First-principles data

When CaMoO4 (001) [I41/a]/ZrO2 (001) [P42/nmc] is calculated with r2SCAN+rVV10, the work of separation is 2.08 J/m², the d_min (film–substrate) is 2.36 angstrom and the interface dipole is -0.711 eV.

We ran r2SCAN+rVV10 on Ti6O (0001) [P-31c]/Li3Sb (110) [Fm-3m], lattice match 2 (remark: this method failed a lab check: work of separation) and found that its work of separation is 1.93 J/m².

We ran r2SCAN+rVV10 on I4/m Nb5Se4(110) on I-42d AgInSe2(110) (remark: this method failed a lab check: work of separation) and found that its work of separation is 0.706 J/m².

When Cr2AlC (0001) [P63/mmc]/MgBr2 (0001) [P-3m1] is calculated with r2SCAN+rVV10 (remark: this method failed a lab check: work of separation), the work of separation is 0.352 J/m².

When K (110) [Im-3m]/Nb3Si2 (100) [P4/mbm] is calculated with r2SCAN+rVV10, the work of separation is 0.891 J/m², the d_min (film–substrate) is 3.27 angstrom and the contact potential difference is -1.02 eV.

When SrO (100) [Fm-3m]/CaMg2As2 (0001) [P-3m1], lattice match 2 is calculated with r2SCAN+rVV10, the work of separation is 1.16 J/m², the d_min (film–substrate) is 1.97 angstrom and the interface dipole is -2.15 eV.

When PdTe (10-10) [P63/mmc]/Cu (110) [Fm-3m] is calculated with r2SCAN+rVV10, the work of separation is 1.78 J/m², the d_min (film–substrate) is 2.44 angstrom and the contact potential difference is 0.434 eV.

When SrMg2As2 (10-11) [P-3m1]/GaN (110) [F-43m] is calculated with r2SCAN+rVV10, the work of separation is 1.04 J/m², the d_min (film–substrate) is 2.04 angstrom and the interface dipole is -1.38 eV.

When ZnO (11-20) [P63mc]/CuAlS2 (101) [I-42d] is calculated with r2SCAN+rVV10, the work of separation is 1.22 J/m², the d_min (film–substrate) is 1.73 angstrom and the interface dipole is -0.805 eV.

We ran r2SCAN+rVV10 on KF (100) [Fm-3m]/SrMoO4 (001) [I41/a] and found that its work of separation is 0.548 J/m², its d_min (film–substrate) is 2.50 angstrom and its interface dipole is -1.53 eV.

When InGaP2 (001) [P-4m2] [zincblende (100)]/BaNb2O6 (021) [C2221] is calculated with r2SCAN+rVV10, the work of separation is 0.631 J/m², the d_min (film–substrate) is 1.91 angstrom and the interface dipole is 2.01 eV.

We ran r2SCAN+rVV10 on VTc (100) [Pm-3m]/SrSnO3 (010) [Pnma] (remark: this method failed a lab check: work of separation) and found that its work of separation is 3.61 J/m².